Computed values

Si(100)-(2×1), with one H on each dimer atom, surface Si atom (bonded to H and 2 Si, and to N of the adsorbate; 0.1 Å above the adsorbate-free surface's top heavy atom; one of 2 alike) beside reacted NO (inserted into a surface Si-Si bond), coverage 0.85 per nm² by r2SCAN+rVV10 (remark: other products may be lower) → internuclear distance of the silicon-hydrogen bond 1.49 Å, interatomic distance between bonded Si atoms 2.35 Å, Si–N(ads) bond length 1.80 Å